The As–Pt complex (As_{Si}–Pt_{Si}) in silicon-I (charge -1, spin 1, about C3v symmetry, nucleus: Si with 4 Si at 2.36 Å, 5.93 Å from the atom with the most spin, mean of 6 alike) was studied in HSE06 (remark: the ground state is unsure; sensitive to the k-mesh; the isotropic part lacks core polarization), where its isotropic part of the ²⁹Si hyperfine tensor equals -20.3 MHz and its b(²⁹Si) (A∥ = a + 2b) equals -2.10 MHz.